When GeBiTe3 (space group R-3, no. 148) is calculated with HSE06+D3(BJ), the bulk modulus B is 32 GPa.
We ran PBEsol on ordered Ga1.5Al0.5P0.5As0.5Bi (space group Pmm2, no. 25) and found that its bulk modulus B is 55 GPa.
When ZnAl2Se3S (space group Cm) is calculated with PET-OMat-S (machine-learned potential), the bulk modulus B is 46 GPa.
When SnTiS2Se2 (space group P3m1, no. 156) is calculated with rVV10, the bulk modulus B is 36 GPa.